First-principles data

Task: estimate the HSE06 result for Ag8Ta3Nb4AsO24 (I4/mmm, tetragonal).
Answer: total magnetic moment per atom 0.00 μB/atom

Task: estimate the r2SCAN result for Sr4PdCu3 (Pmm2, orthorhombic).
Answer: E_f -0.20 eV per atom

Q: What does r2SCAN give for the (101) surface of Mo2O5 (I-4)?
A: The E_surf is 0.79 J m-2.

Task: estimate the r2SCAN result for the (0 0 1) surface of Ruddlesden–Popper Li2SrTa2O7 (I4/mmm, tetragonal).
Answer: E_surf 0.89 J m-2